Q: What does DFT-HSE06 give for an O vacancy (charge +1; the missing O was bonded to 2 Ga and 1 Zn; nearest metals Ga at 1.6 Å, Ga at 1.9 Å, Zn at 2.1 Å, Zn at 3.8 Å and Ga at 3.8 Å) in amorphous InGaZnO_x (In/Ga/Zn molar ratio 1/3/2) (remark: not checked against measurements; a learned potential made the glass)?
A: The energy above the average of the two neighbouring charge states (positive values indicate a form that is never stable) is 1.21 eV.

Task: estimate the DFT-HSE06 result for an O vacancy holding one H (charge 0; as H on metal; the missing O was bonded to 1 In, 1 Ga and 1 Zn; nearest metals In at 1.9 Å, Zn at 2.0 Å, Ga at 2.3 Å, In at 2.8 Å and In at 3.5 Å) in amorphous InGaZnO4 (remark: not checked against measurements; a learned potential made the glass; it may ionize in a larger cell).
Answer: energy above the average of the two neighbouring charge states (positive values indicate a form that is never stable) 0.61 eV

Q: What does DFT-HSE06 give for an O vacancy (charge +1; the missing O was bonded to 1 In and 3 Zn; nearest metals Zn at 1.6 Å, In at 2.1 Å, Zn at 2.1 Å, Zn at 2.5 Å and Zn at 3.1 Å) in indium zinc oxide (amorphous, 1 In per 3 Zn) (remark: not checked against measurements; a learned potential made the glass; it may ionize in a larger cell)?
A: The energy above the average of the two neighbouring charge states (positive values indicate a form that is never stable) is 0.09 eV.

Task: estimate the DFT-HSE06 result for an O vacancy holding one H (charge 0; as H on metal; the missing O was bonded to 2 Ga and 1 Zn; nearest metals Ga at 1.8 Å, Ga at 2.0 Å, Zn at 2.4 Å, Ga at 3.1 Å and Ga at 3.1 Å) in amorphous Ga-Zn oxide (Ga:Zn = 5:1) (remark: not checked against measurements; a learned potential made the glass).
Answer: energy above the average of the two neighbouring charge states (positive values indicate a form that is never stable) 1.29 eV

Q: What does DFT-HSE06 give for an O vacancy (charge +1; the missing O was bonded to 4 Ga; nearest metals Ga at 1.7 Å, Ga at 2.1 Å, Ga at 2.2 Å, Ga at 2.3 Å and Ga at 3.3 Å) in Ga$_{2}$O$_{3}$ in the amorphous phase (remark: not checked against measurements; a learned potential made the glass)?
A: The energy above the average of the two neighbouring charge states (positive values indicate a form that is never stable) is 0.91 eV.

Task: estimate the DFT-HSE06 result for an O vacancy holding one H (charge 0; as H on metal; the missing O was bonded to 1 In and 2 Ga; nearest metals In at 1.7 Å, Ga at 1.8 Å, In at 2.7 Å, Ga at 2.8 Å and Ga at 3.3 Å) in amorphous InGaZnO_x (In/Ga/Zn molar ratio 1/2/1) (remark: not checked against measurements; a learned potential made the glass; it may ionize in a larger cell).
Answer: energy above the average of the two neighbouring charge states (positive values indicate a form that is never stable) 1.04 eV

Q: What does DFT-HSE06 give for an O vacancy holding one H (charge 0; as H on metal; the missing O was bonded to 3 In; nearest metals In at 2.0 Å, In at 2.2 Å, In at 2.4 Å, Zn at 3.4 Å and Zn at 3.5 Å) in amorphous InGaZnO_x (In/Ga/Zn molar ratio 3/1/2) (remark: not checked against measurements; a learned potential made the glass; it may ionize in a larger cell)?
A: The energy above the average of the two neighbouring charge states (positive values indicate a form that is never stable) is 0.50 eV.

Q: What does DFT-HSE06 give for an O vacancy (charge +1; the missing O was bonded to 1 Ga and 2 Zn; nearest metals Zn at 1.6 Å, Ga at 2.0 Å, Zn at 2.2 Å, Ga at 3.2 Å and In at 3.6 Å) in amorphous InGaZnO_x (In/Ga/Zn molar ratio 1/4/1) (remark: not checked against measurements; a learned potential made the glass)?
A: The energy above the average of the two neighbouring charge states (positive values indicate a form that is never stable) is 0.84 eV.

Task: estimate the DFT-HSE06 result for an O vacancy (charge +1; the missing O was bonded to 3 Ga; nearest metals Ga at 1.8 Å, Ga at 2.3 Å, Ga at 2.7 Å, Ga at 2.9 Å and Ga at 3.0 Å) in indium gallium oxide (amorphous, 1 In per 2 Ga) (remark: not checked against measurements; a learned potential made the glass; it may ionize in a larger cell).
Answer: energy above the average of the two neighbouring charge states (positive values indicate a form that is never stable) 0.89 eV